Task: estimate the r2SCAN+rVV10 result for the band of the O-H stretch of weakly hydrogen-bonded OH bonded to Si (3 modes per cell) at the reacting site after the step O-SiMe3* + SiCl4 → O-SiCl3* + SiMe3Cl (earlier: SiMe3(NMe2) binds at O-H and loses NMe2 as HNMe2) on α-cristobalite SiO2(101) with 4.9 single silanols per nm² (1.6 nm² cell) (remark: the product may have lower forms).
Answer: mean length of the bonds involved in the stretch 0.964 Å, axial component of the bond's Cartesian interatomic force constant 48.8 eV/Å² and hydrogen-bond H···acceptor distance (Cl or O acceptor) 2.44 Å

Task: estimate the GGA-PBEsol result for the band of the Ge-H stretch of GeH2 bonded to Ge (mixed with the antisymmetric Ge-H stretch of GeH2 bonded to two Ge; the higher in wavenumber of 2 such; one mode per cell) at the reacting site after the step Ge2H6(g) → Ge2H5* + H* (at the two atoms of one dimer (bare Si and bare Ge)) on bare Si(001)-2×1 (2.4 nm² supercell) (remark: the product may have lower forms).
Answer: mean length of the bonds involved in the stretch 1.541 Å

Task: estimate the rev-vdW-DF2 result for the band of the Ga-N stretch of N bonded to two C and Ga (mixed with the skeletal bend at N bonded to two C and Ga; the higher in wavenumber of 2 such; one mode per cell) at the reacting site after the step SiMe3(NMe2) → SiMe3* + NMe2* on bare (110) surface of GaAs (1.4 nm² supercell) (remark: the product may have lower forms).
Answer: mean length of the bonds involved in the stretch 1.887 Å

Q: What does GGA-PBEsol give for the band of the C-H stretch of CH2 bonded to C and N (mixed with the symmetric C-H stretch of CH3 bonded to N; the lower in wavenumber of 2 such; 2 modes per cell) at the reacting site before the step N-Hf(NH2)(NEtMe)2* + NH3 → N-Hf(NH2)2(NEtMe)* + HNEtMe (earlier: Hf(NEtMe)4 binds at N-H and loses NEtMe as HNEtMe, then NH3 replaces the grafted group's NEtMe with NH2, releasing HNEtMe) on β-Si3N4(0001) (NH2: 6.0 nm⁻², NH: 6.0 nm⁻²) (1.5 nm² supercell)?
A: The mean length of the bonds involved in the stretch is 1.117 Å.

Q: What does rev-vdW-DF2 give for the band of the Ge-O stretch of OH bonded to Ge (3 modes per cell) at the reacting site after the step O-H* + SiMe3(NMe2) → O-SiMe3* + HNMe2 on Ge(100)-(2×1), with one OH and one H on each dimer, and every OH on the same side of the row (1.3 nm² cell) (remark: the product may have lower forms)?
A: The mean length of the bonds involved in the stretch is 1.830 Å.

Q: What does rev-vdW-DF2 give for the band of the Al-O stretch of OH bonded to two Al (one mode per cell) at the reacting site after the step O-H* + SiMe2(NMe2)2 → O-SiMe2(NMe2)* + HNMe2 on hydroxylated α-Al2O3(0001), with 15.3 bridging OH per nm² (1.4 nm² cell) (remark: the product may have lower forms)?
A: The mean length of the bonds involved in the stretch is 1.823 Å.

Task: estimate the rev-vdW-DF2 result for the band of the antisymmetric Si-C stretch of CH3 bonded to Mo and Si (one mode per cell) at the reacting site before the step F* + SiMe3* → SiMe3F (earlier: SiMe3F dissociates at its bond to F) on clean Mo(110) (1.1 nm² supercell).
Answer: mean length of the bonds involved in the stretch 1.929 Å

Task: estimate the rev-vdW-DF2 result for the band of the C-C stretch of CH bonded to two C and two Ru (mixed with the bend of CH bonded to two C and two Ru; C-C stretch of CH bonded to two C and Ru; one mode per cell) at the reacting site after the step RuCp2 → C10H9Ru* + H* (RuCp2 dissociates at a C-H bond of a ring) on Ru(0001)-(2×2)-O (hcp hollow, 1/4 ML) (1.0 nm² supercell) (remark: the product may have lower forms).
Answer: mean length of the bonds involved in the stretch 1.480 Å

Task: estimate the r2SCAN+rVV10 result for the band of the antisymmetric Hf-O stretch of O bonded to three Hf (the 3rd highest in wavenumber of 3 such; one mode per cell) at the reacting site after the step O-H* + O-HfCl3* → (O)2HfCl2* + HCl (earlier: HfCl4 binds at O-H and loses Cl as HCl; one surface proton had also moved) on hydroxylated monoclinic HfO2(001), with 7.6 bridging OH per nm² (1.1 nm² cell) (remark: the product may have lower forms).
Answer: mean length of the bonds involved in the stretch 1.997 Å and axial component of the bond's Cartesian interatomic force constant 13.5 eV/Å²

Q: What does GGA-PBEsol give for the band of the In-Cl stretch of Cl bonded to In (one mode per cell) at the reacting site after the step HfCl4 → HfCl3* + Cl* on bare (110) surface of InAs (1.6 nm² supercell) (remark: the product may have lower forms)?
A: The mean length of the bonds involved in the stretch is 2.387 Å.

Task: estimate the r2SCAN+rVV10 result for the band of the antisymmetric Rh-N stretch of N bonded to two C and two Rh (mixed with the skeletal bend at N bonded to two C and two Rh; one mode per cell) at the reacting site before the step NMe2* + H* → HNMe2 (earlier: HNMe2 dissociates at a bond to H) on clean Rh(111) (1.0 nm² supercell).
Answer: mean length of the bonds involved in the stretch 2.078 Å, axial component of the bond's Cartesian interatomic force constant 6.2 eV/Å² and fraction of the band's vibrational character from the assigned motion 39 %

Q: What does rev-vdW-DF2 give for the band of the symmetric Mo-O stretch of O bonded to Mo (one mode per cell) at the reacting site after the step N-H* + MoO2Cl2 → N-MoO2Cl* + HCl on TiN(111) slab with a full monolayer of NH at the lattice sites of the next N layer (0.9 nm² supercell) (remark: an idealized termination; the product may have lower forms)?
A: The mean length of the bonds involved in the stretch is 1.723 Å.

Task: estimate the r2SCAN+rVV10 result for the band of the Si-H stretch of SiH bonded to three Si (one mode per cell) at the reacting site before the step Cl* + H* → HCl(g) (at the two atoms of one dimer (Si-Cl and Si-H)) on otherwise clean Si0.75Ge0.25(001)-2×1 (2.4 nm² supercell).
Answer: mean length of the bonds involved in the stretch 1.490 Å and axial component of the bond's Cartesian interatomic force constant 16.4 eV/Å²